1. PdPt4Fe5 in Pmmm, #47, at p = 12 GPa: SevenNet-0 (machine-learned potential) mean atomic volume 13 Å³ per atom